Computed values

compound; functional; shortest interatomic distance across the interface [angstrom]; interface dipole potential step ΔV [eV]
cubic dysprosium dihydride (111)/tetragonal hafnium oxide (101) interface; r2SCAN+rVV10; 2.09; -0.505
hcp lutetium(0001)/rhombohedral KNdTe2(0001) interface; r2SCAN+rVV10; 3.07; 2.86
cubic hafnium nitride (100)/half-Heusler HoNiSb(100) interface; r2SCAN+rVV10; 1.91; -1.26
cubic neodymium hexaboride (111)/trigonal barium zincate (0001) interface; r2SCAN+rVV10; 1.48; 1.81
Fm-3m Ag(100) on Pnnm FeP2(101); r2SCAN+rVV10; 2.52; -0.700
bcc tungsten(110)/trigonal BaMg2Sb2(0001) interface, lattice match 2; r2SCAN+rVV10; 2.71; 1.78
fcc copper(100)/pyroxene-type BiGaO3(001) interface, lattice match 3; r2SCAN+rVV10; 2.01; -0.159
tetragonal hafnium dihydride (101)/hexagonal aluminum nitride (11-20) interface; r2SCAN+rVV10; 2.10; 0.176